Computed values

Within r2SCAN, La6Rh3P in P21/m is found to have a ρ × λ (worst axis) of 60.7 ×10⁻¹⁶ Ω m².
Within r2SCAN, Nb1 Ti1 W1 Zn1 in P4mm is found to have a ρ × λ (worst axis) of 15.1 ×10⁻¹⁶ Ω m².